First-principles data

The reaction HCl(g) → Cl(surface) + 1/2 H2(g) on clean ZrN(100) surface after uptake of 7.2 Cl atoms/nm² (0.84 nm² supercell) was studied in r2SCAN+rVV10 (remark: not checked against measurements), where its coverage-averaged reaction energy, 0 → this coverage equals -2.13 eV.
Within ωB97M-V/SMD//B3LYP-D4, the aqueous cleavage of the Ge-O bond of GeF3-OSiH3 (a cluster model of SiGe's oxide) by acid hydrolysis with H3O⁺ (3 further explicit waters, etchant at 1 mol/L, associative path) (remark: this method missed its lab check) is found to have a Gibbs free energy at 25 °C of the fifth transition structure (breaking Ge–O bond) referenced to the infinitely separated reactants of 42.2 kJ mol⁻¹ and a ΔG of the product complex vs. separated reactants (25 °C) of -4.6 kJ mol⁻¹.
Within HSE06, a Pt$_{\mathrm{Bi}}$ center in alpha-Bi$_{2}$Se$_{3}$ is found to have a nearest-neighbor Pt-Se distance (charge state +1) of 2.52 Å, an off-center displacement of Pt (charge state +1) of 0.33 Å, a nearest-neighbor Pt-Se distance (charge state -1) of 2.48 Å and an off-center displacement of Pt (charge state -1) of 0.32 Å.
Within HSE06 ΔSCF, a Zn atom (bonded to 4 O at 1.91 to 2.15 Å; 2.1 Å from the defect's centre; 0.1 Å into the amorphous Al2O3 from the interface) at an O vacancy (charge +2; 1.0 Å into the amorphous InGaZn4O7 from the interface) in a stack of bilayer of a-Al$_{2}$O$_{3}$ on top of a-InGaZn$_{4}$O$_{7}$ (remark: atoms' shifts narrowly missed their lab check; one small model of the interface; includes a wider rearrangement of the stack; includes this model's interface dipole) is found to have a Zn 2p core-electron binding energy shift (ΔCEBE), zeroed at the interior average of the amorphous InGaZn$_{4}$O$_{7}$ film without the defect of 1.32 eV.